Computed values

compound  space group  functional  Ca-site V_zz [×10²¹ V/m²]  Ca quadrupolar asymmetry parameter η_Q  Ca quadrupolar coupling constant C_Q (absolute value) [MHz]  Ca NQR frequency ν_NQR (highest line) [MHz]  Mg-site V_zz [×10²¹ V/m²]  Mg quadrupolar asymmetry parameter η_Q
Ca2MgPt3Zn4  P-4m2, No. 115  r2SCAN  2.42  0.15  2.39  0.510  1.16  0.00